Computed values

1. AgGaOS (P2₁/c, monoclinic): r2SCAN meta-GGA density 5.11 g/cm^3, energy above the lowest-energy combination of other phases 103 meV per atom, cohesive energy (E_coh) 3.89 eV/atom
2. CdAl₂GeN₄ (Pmn2₁, orthorhombic): G0W0 with spin-orbit coupling computed band gap 3.69 eV
3. HfTaSe₄ (C2/m, monoclinic): rev-vdW-DF2 elongation of the Wulff polyhedron 1.17, flatness of the equilibrium crystal shape 2.69, fraction of the Wulff shape covered by the predominant {hkl} family 54 %, weighted surface energy of the Wulff shape 0.36 J m⁻², energy of formation of a 5 nm nanocrystal -0.961 eV/atom, ECS sphericity 0.76
4. AgCdAlTe₃ (C222₁, orthorhombic): the study of doping limits (r²SCAN, against HSE06's band edges) p-type doping limit above the VBM 0.28 eV, n-type doping limit below the CBM 0.58 eV
5. Ba2MgF6 (I4/mmm): r2SCAN meta-GGA ΔH_f -4.07 eV/atom
6. LaZrSbO₆ (P312, trigonal), (112̄2) surface plane: band alignment in G0W0 (on r²SCAN's bands) (remark: about 0.5 eV more on a face of like energy) ionisation energy of the most stable surface (G₀W₀) 8.15 eV, G0W0 electron affinity 2.38 eV
7. CaPbTe₂ (I4₁/amd, tetragonal): HSE06 hybrid DFT computed smallest direct gap 1.93 eV, computed band gap with SOC 1.14 eV
8. Ti₂Ge₃ (Cmce, orthorhombic), (130) surface plane: r2SCAN meta-GGA WF 4.48 eV
9. Sr₅MgNb₃₆O₉₆ (C2, monoclinic): r2SCAN meta-GGA mean atomic volume 12.9 Å^3/atom
10. PbBr4 (P21/c): r²SCAN+rVV10 magnetic moment 0.00 μB per atom
11. Te17Se12 (P1): r²SCAN+rVV10 mean atomic volume 30.8 Å^3/atom
12. NiZn6 (Cmcm): r2SCAN meta-GGA magnetic moment 0.00 μB per atom
13. Ca₃LaMn₂O₈ (Amm2, orthorhombic): r2SCAN meta-GGA (remark: the magnetic order is undecided) maximum local magnetic moment 2.92 Bohr magnetons, μ_0M_s 0.48 T, abs(P(E_F)) 100 %, E(lowest non-FM order) − E(FM) 1 meV per magnetic atom
14. Ho₃ONSe₂ (C2/m, monoclinic), interstitial Ni (Niᵢ): the study of a defect in HSE06 (with r²SCAN's lattice and size correction) (remark: 4f levels left out) HSE06 donor charge transition level below the conduction band minimum 1.30 eV, HSE06 energy separation between the deepest defect level and the nearest band edge 1.30 eV
15. NaFeW₂O₈ (P2/c, monoclinic): r²SCAN+U bulk elastic modulus 100 GPa
16. K₃AuGe₄ (Pmmn, orthorhombic): HSE06 hybrid DFT computed band gap 1.17 eV
17. MoAlGe (P3212): r2SCAN meta-GGA magnetic moment 0.00 μB per atom
18. ErTi4N6 (Cmcm): r2SCAN meta-GGA density 6.42 g/cm^3, energy above the lowest-energy combination of other phases -31 meV per atom, D(E_F) 0.16 per eV per atom
19. TiVO₃ (R3c, rhombohedral): HSE06 hybrid DFT magnetic moment 0.00 μB per atom
20. PrCo₂Ge₂ (I4/mmm, tetragonal), (103) surface plane, without spin polarization: r2SCAN meta-GGA surface energy per unit area 1.36 J m⁻²
21. 6-MnP₄: HSE06 hybrid DFT computed smallest direct gap 1.71 eV; vs experiment: band gap = 0.54 eV (triclinic 6-layer (6L), single crystal, 300 to 420 K, thermal gap, twice the resistivity activation energy, resistivity vs temperature)
22. Cu₂ZnAlF₇ (Imma, orthorhombic): r2SCAN meta-GGA ΔH_f -2.43 eV/atom
23. La₂Sb (I4/mmm, tetragonal), (100) surface plane: r2SCAN meta-GGA surface energy per unit area 0.83 J m⁻²
24. CrOF (Pmmn, orthorhombic), start: r²SCAN: spin-polarised G0W0 from r²SCAN (with r²SCAN+U's spin-orbit coupling added) r2SCAN+G0W0 band gap with SOC 3.76 eV, CBM spin splitting (G0W0+SOC, r²SCAN starting point) 0.00 eV, spin-orbit-corrected offset of the lowest empty d level above E_C in single-shot GW starting from r2SCAN 0.00 eV
25. BaCaSi (Pnma, orthorhombic): r2SCAN meta-GGA mean atomic volume 33.1 Å^3/atom
26. Ag2SnTe3 (Cc): r2SCAN meta-GGA computed smallest direct gap 0.13 eV, computed band gap with SOC 0.00 eV; vs experiment: Ag2SnTe3 (phase not stated): band gap = 0.08 eV (thermal gap, transport)
27. WB₄ (P6₃/mmc, hexagonal): r2SCAN meta-GGA rigidity modulus 229 GPa, tensile modulus 550 GPa
28. NaGaCl₄ (P2₁2₁2₁, orthorhombic): HSE06 hybrid DFT computed band gap 5.89 eV
29. Cu2ZnSiTe4 (I-4): HSE06 hybrid DFT computed smallest direct gap 1.48 eV, computed band gap with SOC 1.04 eV; vs experiment: Cu2ZnSiTe4 (stannite, I-42m): band gap = 1.47 eV (300 K, direct); Cu2ZnSiTe4 (tetragonal, I-42m): band gap = 1.47 eV
30. CdC₂O₂N₂H₆I₂ (P1̄, triclinic), (11̄0) surface plane: r²SCAN+rVV10 surface energy per unit area 0.22 J m⁻²
31. ErAgPb (F4̄3m, cubic), (100) surface plane: r2SCAN meta-GGA surface energy per unit area 1.03 J m⁻²
32. CdZn₄Te₄Se (Imm2, orthorhombic), neutral Se-site vacancy (V_Se), Se-rich chemical potentials: r²SCAN+rVV10 defect formation energy 3.22 eV